PET-OMat-S (machine-learned potential) gives IrFe3Ru5 (space group Imm2) an E_form of 0.1 eV per atom.